DFT results

triclinic Ag$_{3}$F$_{8}$ (No. 2) by HSE06 -> ΔE$_{f}$ -1.03 eV atom⁻¹